Simulation summary

| compound | symmetry | method | remark | volume [Å³ per atom] |
|---|---|---|---|---|
| In2PbI6 | R3 | DFT (PBEsol) | - | 40.2 |
| HfMo2Si2C5 | P3m1, #156 | DFT (PBEsol) | - | 12.2 |
| FePd2Cu | Fmmm, #69 | DFT (PBEsol) | - | 13.2 |
| Pb2CaSbBr2Cl | P4/mmm, #123 | DFT (r2SCAN) | - | 34.3 |
| HfNbTa2Ge2 | Cmcm | hybrid DFT (HSE06) | - | 17.7 |
| ordered ZnS0.75Te0.25 | Cm, #8 | PET-MAD-S 1.6 (machine-learned potential) | - | 21.7 |
| Cu2PbGeCl6 | R-3 | MACE-MPA-0 (machine-learned potential) | - | 27.3 |
| Ir2ZnSi | P4/mmm, #123 | rev-vdW-DF2 | - | 13.6 |
| SrNbNO2 | I4cm, #108 | optB88-vdW | - | 13.7 |
| RhPt2 | P-3m1 | PET-OMAD-S (machine-learned potential) | - | 14.5 |
| NaIrS2 | R-3m | DFT (r2SCAN) | - | 21.6 |
| BiInSb2Te6 | Cm, #8 | DFT-LDA | - | 31.4 |
| ordered Mg0.5Hg0.5O | Pmmn, #59 | DFT (PBEsol) | - | 12.2 |
| Ta3Cr2 | R-3m, #166 | hybrid DFT (HSE06) | - | 15.4 |
| Nb3Fe | Fm-3m | HISS | doubtful: a missing or small moment may come from starting with too little spin, or none | 15.8 |
| Ba3WO6 (tribarium tungstate) | R-3, #148 | DFT (r2SCAN) | - | 18.5 |